Calculated properties

* NbCoNiB2 in I-4m2, No. 119: DFT-r2SCAN avg. Bader vol. (Nb) 11.6 Å³, avg. Bader vol. (Co) 9.8 Å³, avg. Bader vol. (Ni) 9.8 Å³, avg. Bader vol. (B) 8.3 Å³
* Y6NpO12 in R-3, No. 148: r2SCAN+U avg. Bader vol. (Y) 12.5 Å³, avg. Bader vol. (Np) 14.2 Å³, avg. Bader vol. (O) 14.7 Å³